Computed values

InPS in P2_13 was studied in r2SCAN, where its net magnetization equals 0.0 μB per atom.
Bi2Co3O9 in I23 was studied in r2SCAN, where its net magnetization equals 0.2 μB per atom.
Within PBEsol, CoNi2CuSi4 in R-3m is found to have a net magnetization of 0.0 μB per atom.
Na4Ca2H in P-3m1 was studied in r2SCAN+rVV10, where its net magnetization equals 0.0 μB per atom.